Computed values

## Ti4MoIr5 (space group P4/mmm)
PET-OMAD-S (machine-learned potential) results
ΔH$_f$: -0.7 eV per atom

## Sc$_3$Rh$_4$Ga (space group No. 166), substitutional platinum impurity at the rhodium site (8-fold site), 1 in 16
DFT (r2SCAN) results
density of states within about 0.4 eV of the Fermi energy: 0.388 states/eV per atom